At the HSE06 hybrid DFT level, As on In's site in zinc-blende InP in F-43m (charge +2) shows a direction-independent on-site spring constant k of arsenic of 12.1 eV/Å².

At the DFT (PBEsol) level, a substitutional arsenic impurity at the gallium site (AsGa) in cubic gallium monophosphide (net charge +2 e) shows a direction-independent on-site spring constant k of arsenic of 12.1 eV/Å².

At the DFT (PBEsol) level, the arsenic interstitial (As_i) in cubic diamond (carbon) (+1 charge state with 2 unpaired e⁻) (remark: from a small supercell, whose images affect the defect strongly) shows a smallest eigenvalue of the on-site force-constant matrix of As of 43.4 eV/Å², an As self-force constant in the principal direction of intermediate stiffness of 52.5 eV/Å² and an on-site IFC of As (stiffest axis) of 58.8 eV/Å².

At the HSE06 hybrid DFT level, As on C's site in 3C-SiC in F-43m (charge +1) shows a direction-independent on-site spring constant k of arsenic of 27.1 eV/Å².

At the r2SCAN meta-GGA level, As on In's site in ZnInGaO4 in R3m (ordered model, neutral) shows a smallest eigenvalue of the on-site force-constant matrix of As of 10.9 eV/Å², an As self-force constant in the principal direction of intermediate stiffness of 14.5 eV/Å² and an on-site IFC of As (stiffest axis) of 15.1 eV/Å².

According to r2SCAN meta-GGA, a substitutional arsenic impurity at the magnesium site (AsMg) in periclase (magnesium monoxide) (net charge +1 e) has a direction-independent on-site spring constant k of arsenic of 14.9 eV/Å².